DFT-r2SCAN gives a Zn atom (bonded to 5 O at 1.93 to 2.27 Å) in amorphous InGaZnO4 (cooled at 270 K/ps) (defect-free, quenched sample 4) (remark: such values missed their lab check; a learned potential made the glass) a ⁶⁷Zn quadrupolar coupling constant C_Q of 23.9 MHz and a quadrupolar asymmetry parameter η_Q of 0.13.